Relaxed structures from a DFT study of Al(CH3CH(CH2)CH3)Cp adsorbed on Al-terminated NiAl(100)

They can include metastable forms and reference structures, such as a clean host or a free molecule. Learned potentials proposed many of the starting structures, and made any amorphous part.

A slab (Al73C9H14Ni54), relaxed in rev-vdW-DF2 with the first 72 atoms held:
150
Lattice="12.2214 0 0 0 12.2214 0 0 0 30" pbc="T T F"
Al 2.037 0 6
Al 6.111 0 6
Al 10.184 0 6
Al 0 2.037 6
Al 4.074 2.037 6
Al 8.148 2.037 6
Al 2.037 4.074 6
Al 6.111 4.074 6
Al 10.184 4.074 6
Al 0 6.111 6
Al 4.074 6.111 6
Al 8.148 6.111 6
Al 2.037 8.148 6
Al 6.111 8.148 6
Al 10.184 8.148 6
Al 0 10.184 6
Al 4.074 10.184 6
Al 8.148 10.184 6
Ni 0 0 7.44
Ni 4.074 0 7.44
Ni 8.148 0 7.44
Ni 2.037 2.037 7.44
Ni 6.111 2.037 7.44
Ni 10.184 2.037 7.44
Ni 0 4.074 7.44
Ni 4.074 4.074 7.44
Ni 8.148 4.074 7.44
Ni 2.037 6.111 7.44
Ni 6.111 6.111 7.44
Ni 10.184 6.111 7.44
Ni 0 8.148 7.44
Ni 4.074 8.148 7.44
Ni 8.148 8.148 7.44
Ni 2.037 10.184 7.44
Ni 6.111 10.184 7.44
Ni 10.184 10.184 7.44
Al 2.037 0 8.881
Al 6.111 0 8.881
Al 10.184 0 8.881
Al 0 2.037 8.881
Al 4.074 2.037 8.881
Al 8.148 2.037 8.881
Al 2.037 4.074 8.881
Al 6.111 4.074 8.881
Al 10.184 4.074 8.881
Al 0 6.111 8.881
Al 4.074 6.111 8.881
Al 8.148 6.111 8.881
Al 2.037 8.148 8.881
Al 6.111 8.148 8.881
Al 10.184 8.148 8.881
Al 0 10.184 8.881
Al 4.074 10.184 8.881
Al 8.148 10.184 8.881
Ni 0 0 10.321
Ni 4.074 0 10.321
Ni 8.148 0 10.321
Ni 2.037 2.037 10.321
Ni 6.111 2.037 10.321
Ni 10.184 2.037 10.321
Ni 0 4.074 10.321
Ni 4.074 4.074 10.321
Ni 8.148 4.074 10.321
Ni 2.037 6.111 10.321
Ni 6.111 6.111 10.321
Ni 10.184 6.111 10.321
Ni 0 8.148 10.321
Ni 4.074 8.148 10.321
Ni 8.148 8.148 10.321
Ni 2.037 10.184 10.321
Ni 6.111 10.184 10.321
Ni 10.184 10.184 10.321
Al 2.031 0.015 11.767
Al 4.062 2.037 11.787
Al 8.144 2.036 11.753
Al 12.214 2.041 11.774
Al 2.03 4.089 11.785
Al 6.111 4.069 11.756
Al 10.178 4.072 11.756
Al 0.011 6.125 11.781
Al 4.071 6.111 11.784
Al 8.146 6.106 11.757
Al 2.037 8.134 11.783
Al 6.115 8.143 11.777
Al 10.197 8.158 11.782
Al 4.09 10.176 11.767
Al 8.162 10.176 11.788
Al 12.208 10.184 11.783
Al 6.112 12.211 11.79
Al 10.183 12.218 11.786
Ni 2.046 10.194 13.125
Ni 6.099 2.026 13.179
Ni 10.143 2.075 13.224
Ni 4.077 4.067 13.239
Ni 12.193 4.096 13.246
Ni 6.15 6.065 13.226
Ni 10.168 6.093 13.173
Ni 4.051 8.171 13.234
Ni 0.028 12.198 13.236
Ni 4.053 12.193 13.186
Ni 8.136 12.218 13.247
Ni 2.031 2.041 13.258
Ni 8.142 4.073 13.266
Ni 2.03 6.138 13.333
Ni 8.168 8.117 13.253
Ni 0.047 8.195 13.285
Ni 6.115 10.193 13.271
Ni 10.217 10.175 13.33
Al 10.197 0.038 14.604
Al 8.111 2.019 14.575
Al 12.187 2.03 14.584
Al 6.091 4.033 14.603
Al 2.03 4.07 14.619
Al 10.178 4.093 14.629
Al 4.115 6.12 14.606
Al 8.167 6.1 14.633
Al 12.177 6.137 14.617
Al 6.102 8.116 14.581
Al 10.212 8.103 14.618
Al 8.149 10.177 14.624
Al 2.058 0.026 14.687
Al 6.097 0.023 14.746
Al 4.086 2.025 14.7
Al 4.095 10.198 14.684
Al 2.064 8.181 14.755
Al 0.038 10.212 14.757
C 2.149 9.188 16.532
C 1.046 10.293 16.534
C 3.5 9.959 16.611
C 1.821 11.643 16.614
Al 4.588 0.54 16.956
H 6.209 3.097 17.123
H 4.276 9.387 17.149
H 1.252 0.196 17.157
C 3.187 11.323 17.246
H 2.016 8.508 17.392
H 0.369 10.161 17.396
H 7.733 1.117 17.487
H 8.535 2.669 17.868
C 7.721 1.987 18.166
C 6.362 2.688 18.154
H 3.066 11.201 18.349
C 5.224 1.703 18.452
H 4.315 2.259 18.757
H 7.177 4.599 18.845
H 5.413 4.439 19.049
C 6.368 3.894 19.098
H 7.951 1.614 19.179
H 5.493 1.076 19.324
H 6.515 3.567 20.14

A slab (Al73C9H14Ni54), relaxed in rev-vdW-DF2 with the first 72 atoms held:
150
Lattice="12.2214 0 0 0 12.2214 0 0 0 30" pbc="T T F"
Al 2.037 0 6
Al 6.111 0 6
Al 10.184 0 6
Al 0 2.037 6
Al 4.074 2.037 6
Al 8.148 2.037 6
Al 2.037 4.074 6
Al 6.111 4.074 6
Al 10.184 4.074 6
Al 0 6.111 6
Al 4.074 6.111 6
Al 8.148 6.111 6
Al 2.037 8.148 6
Al 6.111 8.148 6
Al 10.184 8.148 6
Al 0 10.184 6
Al 4.074 10.184 6
Al 8.148 10.184 6
Ni 0 0 7.44
Ni 4.074 0 7.44
Ni 8.148 0 7.44
Ni 2.037 2.037 7.44
Ni 6.111 2.037 7.44
Ni 10.184 2.037 7.44
Ni 0 4.074 7.44
Ni 4.074 4.074 7.44
Ni 8.148 4.074 7.44
Ni 2.037 6.111 7.44
Ni 6.111 6.111 7.44
Ni 10.184 6.111 7.44
Ni 0 8.148 7.44
Ni 4.074 8.148 7.44
Ni 8.148 8.148 7.44
Ni 2.037 10.184 7.44
Ni 6.111 10.184 7.44
Ni 10.184 10.184 7.44
Al 2.037 0 8.881
Al 6.111 0 8.881
Al 10.184 0 8.881
Al 0 2.037 8.881
Al 4.074 2.037 8.881
Al 8.148 2.037 8.881
Al 2.037 4.074 8.881
Al 6.111 4.074 8.881
Al 10.184 4.074 8.881
Al 0 6.111 8.881
Al 4.074 6.111 8.881
Al 8.148 6.111 8.881
Al 2.037 8.148 8.881
Al 6.111 8.148 8.881
Al 10.184 8.148 8.881
Al 0 10.184 8.881
Al 4.074 10.184 8.881
Al 8.148 10.184 8.881
Ni 0 0 10.321
Ni 4.074 0 10.321
Ni 8.148 0 10.321
Ni 2.037 2.037 10.321
Ni 6.111 2.037 10.321
Ni 10.184 2.037 10.321
Ni 0 4.074 10.321
Ni 4.074 4.074 10.321
Ni 8.148 4.074 10.321
Ni 2.037 6.111 10.321
Ni 6.111 6.111 10.321
Ni 10.184 6.111 10.321
Ni 0 8.148 10.321
Ni 4.074 8.148 10.321
Ni 8.148 8.148 10.321
Ni 2.037 10.184 10.321
Ni 6.111 10.184 10.321
Ni 10.184 10.184 10.321
Al 10.191 0.017 11.787
Al 4.075 2.03 11.758
Al 8.15 2.037 11.787
Al 12.212 2.052 11.783
Al 2.023 4.082 11.784
Al 6.106 4.069 11.778
Al 10.184 4.061 11.784
Al 0.013 6.11 11.784
Al 4.059 6.1 11.786
Al 8.13 6.103 11.767
Al 2.036 8.143 11.782
Al 6.111 8.137 11.787
Al 10.192 8.162 11.766
Al 0.008 10.189 11.773
Al 4.078 10.184 11.757
Al 8.159 10.187 11.789
Al 2.045 12.22 11.755
Al 6.112 12.218 11.755
Ni 10.174 6.12 13.127
Ni 0.035 0.024 13.245
Ni 2.055 2.014 13.183
Ni 6.072 1.99 13.228
Ni 8.17 4.104 13.237
Ni 4.081 8.146 13.225
Ni 8.171 8.12 13.181
Ni 12.198 8.126 13.238
Ni 2.083 10.219 13.216
Ni 6.118 10.177 13.172
Ni 10.192 2.071 13.335
Ni 4.053 4.042 13.252
Ni 12.17 4.124 13.289
Ni 2.002 6.103 13.333
Ni 6.104 6.119 13.275
Ni 10.192 10.188 13.252
Ni 4.08 12.212 13.265
Ni 8.145 12.217 13.261
Al 2.05 0.007 14.629
Al 4.057 2.025 14.633
Al 0.043 2.064 14.618
Al 8.107 2.054 14.606
Al 2.009 4.03 14.617
Al 6.118 4.042 14.584
Al 4.071 6.107 14.617
Al 2.032 8.19 14.604
Al 0.035 10.179 14.581
Al 4.11 10.156 14.613
Al 6.122 12.175 14.596
Al 10.202 12.218 14.614
Al 8.121 6.134 14.689
Al 6.118 8.182 14.727
Al 10.168 8.176 14.684
Al 8.141 10.168 14.7
Al 10.154 4.114 14.762
Al 12.183 6.142 14.759
C 10.066 5.127 16.538
C 11.173 6.229 16.536
C 8.717 5.902 16.616
C 10.402 7.581 16.614
Al 7.666 8.736 16.947
H 6.183 11.342 17.016
H 7.941 5.334 17.156
C 9.036 7.267 17.249
H 10.975 8.356 17.153
H 10.198 4.45 17.4
H 11.85 6.096 17.398
H 8.552 11.722 17.741
H 7.528 0.924 18.062
C 6.451 11.241 18.103
C 7.699 12.091 18.335
H 9.157 7.145 18.352
C 6.726 9.757 18.392
H 5.059 0.622 18.636
H 5.771 9.222 18.556
H 4.343 11.211 18.67
C 5.255 11.788 18.887
H 7.292 9.664 19.338
H 7.991 12.059 19.398
H 5.444 11.725 19.971

A slab (Al73C9H14Ni54), relaxed in rev-vdW-DF2 with the first 72 atoms held:
150
Lattice="12.2214 0 0 0 12.2214 0 0 0 30" pbc="T T F"
Al 2.037 0 6
Al 6.111 0 6
Al 10.184 0 6
Al 0 2.037 6
Al 4.074 2.037 6
Al 8.148 2.037 6
Al 2.037 4.074 6
Al 6.111 4.074 6
Al 10.184 4.074 6
Al 0 6.111 6
Al 4.074 6.111 6
Al 8.148 6.111 6
Al 2.037 8.148 6
Al 6.111 8.148 6
Al 10.184 8.148 6
Al 0 10.184 6
Al 4.074 10.184 6
Al 8.148 10.184 6
Ni 0 0 7.44
Ni 4.074 0 7.44
Ni 8.148 0 7.44
Ni 2.037 2.037 7.44
Ni 6.111 2.037 7.44
Ni 10.184 2.037 7.44
Ni 0 4.074 7.44
Ni 4.074 4.074 7.44
Ni 8.148 4.074 7.44
Ni 2.037 6.111 7.44
Ni 6.111 6.111 7.44
Ni 10.184 6.111 7.44
Ni 0 8.148 7.44
Ni 4.074 8.148 7.44
Ni 8.148 8.148 7.44
Ni 2.037 10.184 7.44
Ni 6.111 10.184 7.44
Ni 10.184 10.184 7.44
Al 2.037 0 8.881
Al 6.111 0 8.881
Al 10.184 0 8.881
Al 0 2.037 8.881
Al 4.074 2.037 8.881
Al 8.148 2.037 8.881
Al 2.037 4.074 8.881
Al 6.111 4.074 8.881
Al 10.184 4.074 8.881
Al 0 6.111 8.881
Al 4.074 6.111 8.881
Al 8.148 6.111 8.881
Al 2.037 8.148 8.881
Al 6.111 8.148 8.881
Al 10.184 8.148 8.881
Al 0 10.184 8.881
Al 4.074 10.184 8.881
Al 8.148 10.184 8.881
Ni 0 0 10.321
Ni 4.074 0 10.321
Ni 8.148 0 10.321
Ni 2.037 2.037 10.321
Ni 6.111 2.037 10.321
Ni 10.184 2.037 10.321
Ni 0 4.074 10.321
Ni 4.074 4.074 10.321
Ni 8.148 4.074 10.321
Ni 2.037 6.111 10.321
Ni 6.111 6.111 10.321
Ni 10.184 6.111 10.321
Ni 0 8.148 10.321
Ni 4.074 8.148 10.321
Ni 8.148 8.148 10.321
Ni 2.037 10.184 10.321
Ni 6.111 10.184 10.321
Ni 10.184 10.184 10.321
Al 2.039 0.002 11.785
Al 6.11 0.012 11.79
Al 0.013 2.037 11.782
Al 4.06 2.043 11.789
Al 8.131 2.045 11.767
Al 2.025 4.064 11.782
Al 6.106 4.079 11.778
Al 10.185 4.087 11.781
Al 4.076 6.112 11.754
Al 8.149 6.115 11.786
Al 12.212 6.098 11.781
Al 2.039 8.149 11.752
Al 10.188 8.134 11.789
Al 6.115 8.155 11.759
Al 0.007 10.18 11.776
Al 4.079 10.187 11.758
Al 8.159 10.183 11.79
Al 10.191 12.205 11.769
Ni 10.176 2.029 13.125
Ni 8.168 0.028 13.187
Ni 12.197 0.024 13.237
Ni 8.174 4.05 13.232
Ni 2.054 6.129 13.181
Ni 6.071 6.163 13.227
Ni 0.031 8.124 13.248
Ni 4.073 8.15 13.228
Ni 2.09 10.145 13.229
Ni 6.121 10.202 13.177
Ni 4.088 12.211 13.246
Ni 2.004 2.042 13.33
Ni 6.107 2.028 13.273
Ni 12.174 4.027 13.282
Ni 4.053 4.103 13.256
Ni 10.193 6.077 13.326
Ni 8.138 8.16 13.266
Ni 10.185 10.181 13.264
Al 4.073 2.04 14.617
Al 2.01 4.116 14.616
Al 6.122 4.107 14.578
Al 0.042 6.084 14.617
Al 4.059 6.129 14.625
Al 8.107 6.1 14.604
Al 2.054 8.132 14.624
Al 10.197 8.147 14.616
Al 6.106 8.197 14.614
Al 0.034 10.191 14.58
Al 4.121 10.188 14.623
Al 2.031 12.178 14.603
Al 8.126 2.023 14.683
Al 8.127 10.203 14.716
Al 6.12 12.197 14.749
Al 10.167 12.197 14.686
Al 12.186 2.01 14.756
Al 10.158 4.04 14.755
C 11.18 1.932 16.533
C 10.075 3.035 16.532
C 10.407 0.581 16.611
C 8.725 2.262 16.609
Al 7.637 11.668 16.973
H 7.948 2.829 17.149
C 9.04 0.896 17.236
H 10.977 12.028 17.154
H 11.857 2.064 17.395
H 10.205 3.715 17.393
H 8.338 8.605 17.534
H 6.8 8.003 18.192
H 5.837 10.316 18.236
H 9.152 1.01 18.341
C 7.784 8.413 18.47
C 6.802 10.756 18.545
H 9.624 10.456 18.764
H 8.331 7.638 19.03
H 6.551 11.579 19.244
C 7.645 9.699 19.286
C 9.025 10.241 19.668
H 7.121 9.436 20.226
H 8.947 11.175 20.245
H 9.59 9.514 20.272

A slab (Al73C9H14Ni54), relaxed in rev-vdW-DF2 with the first 72 atoms held:
150
Lattice="12.2214 0 0 0 12.2214 0 0 0 30" pbc="T T F"
Al 2.037 0 6
Al 6.111 0 6
Al 10.184 0 6
Al 0 2.037 6
Al 4.074 2.037 6
Al 8.148 2.037 6
Al 2.037 4.074 6
Al 6.111 4.074 6
Al 10.184 4.074 6
Al 0 6.111 6
Al 4.074 6.111 6
Al 8.148 6.111 6
Al 2.037 8.148 6
Al 6.111 8.148 6
Al 10.184 8.148 6
Al 0 10.184 6
Al 4.074 10.184 6
Al 8.148 10.184 6
Ni 0 0 7.44
Ni 4.074 0 7.44
Ni 8.148 0 7.44
Ni 2.037 2.037 7.44
Ni 6.111 2.037 7.44
Ni 10.184 2.037 7.44
Ni 0 4.074 7.44
Ni 4.074 4.074 7.44
Ni 8.148 4.074 7.44
Ni 2.037 6.111 7.44
Ni 6.111 6.111 7.44
Ni 10.184 6.111 7.44
Ni 0 8.148 7.44
Ni 4.074 8.148 7.44
Ni 8.148 8.148 7.44
Ni 2.037 10.184 7.44
Ni 6.111 10.184 7.44
Ni 10.184 10.184 7.44
Al 2.037 0 8.881
Al 6.111 0 8.881
Al 10.184 0 8.881
Al 0 2.037 8.881
Al 4.074 2.037 8.881
Al 8.148 2.037 8.881
Al 2.037 4.074 8.881
Al 6.111 4.074 8.881
Al 10.184 4.074 8.881
Al 0 6.111 8.881
Al 4.074 6.111 8.881
Al 8.148 6.111 8.881
Al 2.037 8.148 8.881
Al 6.111 8.148 8.881
Al 10.184 8.148 8.881
Al 0 10.184 8.881
Al 4.074 10.184 8.881
Al 8.148 10.184 8.881
Ni 0 0 10.321
Ni 4.074 0 10.321
Ni 8.148 0 10.321
Ni 2.037 2.037 10.321
Ni 6.111 2.037 10.321
Ni 10.184 2.037 10.321
Ni 0 4.074 10.321
Ni 4.074 4.074 10.321
Ni 8.148 4.074 10.321
Ni 2.037 6.111 10.321
Ni 6.111 6.111 10.321
Ni 10.184 6.111 10.321
Ni 0 8.148 10.321
Ni 4.074 8.148 10.321
Ni 8.148 8.148 10.321
Ni 2.037 10.184 10.321
Ni 6.111 10.184 10.321
Ni 10.184 10.184 10.321
Al 2.031 0.032 11.772
Al 0.016 2.045 11.783
Al 8.136 2.033 11.753
Al 4.071 2.051 11.791
Al 2.041 4.08 11.803
Al 6.112 4.066 11.766
Al 10.188 4.078 11.766
Al 0.008 6.098 11.783
Al 4.062 6.107 11.766
Al 8.16 6.107 11.763
Al 2.039 8.123 11.754
Al 10.173 8.144 11.79
Al 6.114 8.165 11.765
Al 4.098 10.185 11.755
Al 8.14 10.182 11.8
Al 12.192 10.192 11.771
Al 6.122 12.216 11.786
Al 10.175 12.2 11.776
Ni 2.048 10.174 13.012
Ni 6.111 6.12 13.117
Ni 12.203 0.025 13.206
Ni 10.17 2.032 13.162
Ni 12.192 4.044 13.249
Ni 0.021 8.158 13.183
Ni 4.058 8.171 13.212
Ni 4.062 12.203 13.186
Ni 8.171 0.023 13.267
Ni 6.135 2.063 13.27
Ni 8.18 4.048 13.264
Ni 4.091 4.095 13.283
Ni 10.167 6.069 13.277
Ni 2.083 6.194 13.312
Ni 8.128 8.127 13.257
Ni 6.028 10.153 13.317
Ni 10.212 10.17 13.349
Ni 2.037 2.009 13.36
Al 4.101 2.01 14.628
Al 8.165 2.029 14.627
Al 2.022 4.116 14.603
Al 6.132 4.132 14.608
Al 0.016 6.125 14.592
Al 8.097 6.101 14.609
Al 4.135 6.151 14.629
Al 6.081 8.097 14.627
Al 10.21 8.109 14.625
Al 8.11 10.178 14.6
Al 6.089 12.22 14.605
Al 0.004 2.023 14.721
Al 10.207 4.06 14.688
Al 2.03 8.235 14.716
Al 0.09 10.187 14.663
Al 3.985 10.199 14.716
Al 2.025 12.13 14.663
Al 10.215 12.215 14.672
C 11.271 2.023 16.524
Al 2.034 10.186 16.535
C 10.342 0.764 16.584
C 10.291 3.25 16.573
C 9.005 1.284 16.91
C 8.961 2.662 16.877
H 8.156 0.652 17.188
H 8.088 3.252 17.17
H 10.582 4.034 17.291
H 10.681 12.178 17.253
H 11.961 2.042 17.386
H 3.048 0.548 17.688
H 0.679 0.01 18.291
C 1.817 10.404 18.504
C 2.706 0.545 18.737
H 0.996 9.728 18.805
C 1.497 11.849 18.933
H 2.475 1.585 19.018
H 2.721 10.047 19.032
H 3.551 0.205 19.36
C 1.006 11.908 20.383
H 0.111 11.284 20.525
H 0.754 0.718 20.681
H 1.785 11.538 21.07
